First-principles data

PBEsol predicts that IrCu (P-6m2) (-2.25% uniaxial strain along [1-100], other dimensions held) has a calculated band gap of 0.00 eV.
r²SCAN+D3(BJ) predicts that TaWS2Se2 (P-6m2, hexagonal) has a cell length a of 3.311 angstrom, a c lattice constant of 12.60 angstrom, a crystallographic density Dx of 8.143 g/cc, a mean distance to the closest neighbouring atom of 2.498 angstrom, a shortest W nearest-neighbour distance of 2.532 angstrom and a first-shell W bond distance (max.) of 2.532 angstrom.
PBE predicts that PdNi3Si4 (Pm) (+1% uniaxial strain along [100]) has a cell length a of 5.365 angstrom, a unit-cell edge length b of 3.348 angstrom, a c lattice constant of 5.794 angstrom, a crystallographic density Dx of 6.299 g/cc, a mean distance to the closest neighbouring atom of 2.325 angstrom and a shortest Ni nearest-neighbour distance of 2.264 angstrom.
PBEsol predicts that Fe3Co3Zn2C2 (P4mm, tetragonal) (-2% (001) biaxial strain) has a cell length a of 3.632 angstrom, a c lattice constant of 7.496 angstrom, a crystallographic density Dx of 8.381 g/cc, a mean distance to the closest neighbouring atom of 1.977 angstrom, a shortest C nearest-neighbour distance of 1.816 angstrom and a first-shell C bond distance (max.) of 1.884 angstrom.
LDA gives Au2Bi2PNCl2 (R3m, rhombohedral) a calculated band gap of 0.00 eV.
rev-vdW-DF2 predicts that Sn2AsBr (Pmn21) has a cell length a of 4.181 angstrom, a unit-cell edge length b of 11.52 angstrom, a crystallographic density Dx of 5.557 g/cc, a mean distance to the closest neighbouring atom of 2.787 angstrom, a shortest Br nearest-neighbour distance of 2.921 angstrom and a first-shell Br bond distance (max.) of 2.921 angstrom.
rev-vdW-DF2 predicts that Sn2Pb2SeTe3 (Pm, monoclinic) has a formation energy of -0.34 eV atom⁻¹.
WC predicts that MnTe (manganese(II) telluride) (P6_3/mmc, hexagonal) (+6.75% shear, axes [11-20] and [0001]) has an average Fermi velocity of 3.304 10⁵ m/s and a maximum local spin moment of 3.774 Bohr magnetons. In the lab, unstrained MnTe (NiAs type, P63/mmc) shows an ordered moment of 5 μB (for Mn).
PBE gives TaNbC2 (R-3m) (+2.4% biaxial strain in the (0001) plane) a cell volume per atom of 11.6 Å3/atom.
HSE06@PBE gives Mg3ZnS4 (C2/m, monoclinic) (+2.4% (010) biaxial strain, out-of-plane dimension fixed) a calculated band gap of 2.53 eV.
PBE gives a sheet of GaTe a valence band maximum below the vacuum level of 5.31 eV.
HSE06 gives Ba2HfTiO6 (P4/mmm, tetragonal) (at 8 gigapascals) a calculated band gap of 3.88 eV. In experiments on BaHf0.5Ti0.5O3 (alloy, amorphous), the optical gap is 4.6 eV (film, direct allowed transition fit, spectroscopic ellipsometry).
PBE gives MoReTe4 (P-6m2, hexagonal) (at 3 gigapascals) a maximum local spin moment of 0.556 Bohr magnetons.
TPSS gives TiTaSi2 (Pmm2) (remark: doubtful: it includes the strain energy of another functional's geometry) a formation energy of -0.44 eV atom⁻¹.
r²SCAN+D3(BJ) gives NbVWS8 (Cm, monoclinic) (at 1 gigapascals) a N(E) within ~0.4 eV of EF of 0.249 states/eV per atom.
PET-OMat-S (machine-learned potential) predicts that Ni2Cu3Co3 (P-6m2, hexagonal) (remark: without LO-TO splitting) has an ω_max(Γ) of 312 cm⁻¹.